[MGGAC] intermetallic PdCu5 [Cmmm]: mean density of states in a window of roughly ±0.4 eV centred on E_F = 0.287 states/eV per atom
[LDA] α-TiCl3: magnetic moment per atom = 0.25 μB/atom
[PBEsol+DMFT] TiMoS2Se2 [P3m1], Cl substituting for S (next to 3 Ti), 1 in 8: largest long-lived d-shell local moment in the paramagnetic state = 0.223 μB, largest instantaneous d-shell magnetic moment = 1.759 μB
[HSE06] CaPdRuGe2 (calcium palladium ruthenium germanide) [I-4m2]: mean density of states in a window of roughly ±0.4 eV centred on E_F = 0.270 states/eV per atom
[r2SCAN+SOC] intermetallic Ba2Au5Ag5 [Pmmm], Cs_Ba (next to 12 Ag and 6 Au), 1 out of 4: mean density of states in a window of roughly ±0.4 eV centred on E_F = 0.345 states/eV per atom
[HSE06] intermetallic Cu4Zn4Al [I4/mmm], (110) facet, 11.0 Å thick layer (remark: doubtful: it includes the strain energy of another functional's geometry): γ_surf = 1.22 J m⁻²
[GFN1-xTB (tight binding)] HfSi6C7 [Imm2]: electron band mass = 0.82 m0
[HSEsol+SOC] Ga7P2As2Sb3 [Cm]: calculated largest spacing between adjacent energy levels near the Fermi level = 0.519 eV, calculated HOMO-LUMO gap = 0.519 eV
[HISS] CsMnBr3 [P63/mmc], (10-10) surface, 6.5 Å film (remark: not the ground state): calculated band gap = 4.94 eV
[r2SCAN] V2WB6 (vanadium tungsten boride) [P6/mmm], Vac_B⁰, calculated in a cell of 27 atoms: mean density of states in a window of roughly ±0.4 eV centred on E_F = 0.367 states/eV per atom
[HSE06] SrMgNiGa [R3m], Zr substituting for Sr, 1 in 8: substitution energy = 0.65 eV
[B3LYP] Ag2CdSiSe4 [I-42m], Sb_Cd, 1 out of 4 (remark: doubtful): net spin magnetisation per cell = 0.250 μB, largest atomic spin magnetic moment = 0.099 μB
[r2SCAN] Ba2AuIn4Ge3 [C222], Bi substituting for Ge (4-fold site), 1 in 9: mean density of states in a window of roughly ±0.4 eV centred on E_F = 0.366 states/eV per atom
[MACE-MPA-0 (machine-learned potential)] Nb14WFe [P4/mmm], neutral Fe-on-Nb antisite (site 2 of 5), 32-atom cell, from the pure elements: formation energy = -0.07 eV
[r2SCAN+SOC] A15 Mo3Ge [Pm-3n], Pt substituting for Mo, 1 in 24: mean density of states in a window of roughly ±0.4 eV centred on E_F = 0.534 states/eV per atom
[HSE06] GaNbO4 (gallium niobium oxide) [Pnc2], (010) facet, 4.7 Å thick layer: calculated band gap = 5.18 eV
[MS1] MnNi3Se4 (manganese nickel selenide) [P-43m]: calculated band gap = 0.00 eV
[HSE06] Ca2Pd6As3 (calcium palladium arsenide) [P31m], Ca_Pd⁰ (10-fold site), calculated in a cell of 33 atoms: mean density of states in a window of roughly ±0.4 eV centred on E_F = 0.281 states/eV per atom
[LDA] intermetallic HfFeCoGa [F-43m], Sn_Ga, 1 out of 8: mean density of states in a window of roughly ±0.4 eV centred on E_F = 0.594 states/eV per atom
[PBEsol] RbMgAuTe2 (rubidium magnesium gold telluride) [C2/m], Rb_Au⁰, 30-atom simulation cell, with respect to the elemental phases: formation energy = -1.33 eV
[r2SCAN] AgGeSiP3 [Cm], (010) facet, 5.6 Å thick layer: work function = 5.39 eV
[AM05] Sc2Te3 (scandium telluride) [R-3c]: directional harmonic mean hole mass ⟨1/m_h*⟩⁻¹ = 0.148 m0
[r2SCAN+SOC] intermetallic Ir2Cu3 [R-3m], (10-11) facet, 9.2 Å thick layer: mean density of states in a window of roughly ±0.2 eV centred on E_F = 0.764 states/eV per atom
[HISS+SOC] Ni2SnSb [Pmmn], (100) surface, 11.9 Å film: mean density of states in a window of roughly ±0.2 eV centred on E_F = 0.398 states/eV per atom